First-principles data

We ran ωB97M-V//ωB97X-D3(BJ) on gaseous AsI⁺ (cation of: arsenic monoiodide) and found that its ground-state spin multiplicity is 2.
When gaseous MoCpH(CO)2 (name: dicarbonyl(cyclopentadienyl)hydridomolybdenum) is calculated with ωB97M-V//ωB97X-D3(BJ) (remark: a ground state's spin is unsure), the ground-state spin multiplicity is 1.
When gaseous Si(NMe2)3⁺ (cation of: tris(dimethylamido)silicon) is calculated with ωB97M-V//ωB97X-D3(BJ), the ground-state spin multiplicity is 1.
We ran ωB97M-V//PBE0-D3(BJ) on gaseous Ga(OEt) and found that its ground-state spin multiplicity is 1.
When gaseous BrCN (name: cyanogen bromide) is calculated with ωB97M-V//ωB97X-D3(BJ), the ground-state spin multiplicity is 1.
When gaseous CClBr (name: bromochloromethylene) is calculated with ωB97M-V//ωB97X-D3(BJ), the ground-state spin multiplicity is 1.
When gaseous Mo(OSi(OH)3)2Br2 is calculated with ωB97M-V//ωB97X-D3(BJ), the ground-state spin multiplicity is 3.
When gaseous WBr5 is calculated with ωB97M-V//ωB97X-D3(BJ), the ground-state spin multiplicity is 2.
We ran ωB97M-V//ωB97X-D3(BJ) on gaseous IrCp2 (name: bis(cyclopentadienyl)iridium) and found that its ground-state spin multiplicity is 2.
When gaseous Mo(OB(OSiH3)2)Cl4 is calculated with ωB97M-V//ωB97X-D3(BJ), the ground-state spin multiplicity is 2.
When gaseous SnH2(NH2)⁻ (anion of: amidodihydridotin) is calculated with ωB97M-V//ωB97X-D3(BJ), the ground-state spin multiplicity is 1.
When gaseous Cu(acac) (acac: acetylacetonato) is calculated with ωB97M-V//PBE0-D3(BJ), the ground-state spin multiplicity is 1.
We ran ωB97M-V//ωB97X-D3(BJ) on gaseous RuF2⁺ (cation of: ruthenium difluoride) and found that its ground-state spin multiplicity is 4.
When gaseous Ru(acac) (name: (acetylacetonato)ruthenium) is calculated with ωB97M-V//ωB97X-D3(BJ) (remark: a ground state's spin is unsure), the ground-state spin multiplicity is 2.
We ran ωB97M-V//ωB97X-D3(BJ) on gaseous MoFCl3⁺ (cation of: trichlorofluoromolybdenum) and found that its ground-state spin multiplicity is 2.
When gaseous Ru(NMe2)3⁺ (cation of: tris(dimethylamido)ruthenium) is calculated with ωB97M-V//ωB97X-D3(BJ), the ground-state spin multiplicity is 1.
When gaseous NiMe2⁺ (cation of: dimethylnickel) is calculated with ωB97M-V//ωB97X-D3(BJ), the ground-state spin multiplicity is 2.
We ran ωB97M-V//ωB97X-D3(BJ) on gaseous SnH⁻ (anion of: tin monohydride) and found that its ground-state spin multiplicity is 3.
When gaseous Rh(NMe2)3⁺ (cation of: tris(dimethylamido)rhodium) is calculated with ωB97M-V//ωB97X-D3(BJ) (remark: a structure keeps a stray imaginary mode), the ground-state spin multiplicity is 2.
When gaseous RhOBr2⁺ (cation of: dibromooxorhodium) is calculated with ωB97M-V//ωB97X-D3(BJ), the ground-state spin multiplicity is 3.
We ran ωB97M-V//ωB97X-D3(BJ) on gaseous Ta(SH)2 (name: bis(sulfanyl)tantalum) (remark: a ground state's spin is unsure) and found that its ground-state spin multiplicity is 2.
We ran ωB97M-V//ωB97X-D3(BJ) on gaseous WBr (name: tungsten monobromide) and found that its ground-state spin multiplicity is 6.
When gaseous Ti(NMe2)3⁺ (cation of: tris(dimethylamido)titanium) is calculated with ωB97M-V//ωB97X-D3(BJ), the ground-state spin multiplicity is 1.
When gaseous CrF3⁻ (anion of: chromium trifluoride) is calculated with ωB97M-V//ωB97X-D3(BJ), the ground-state spin multiplicity is 5.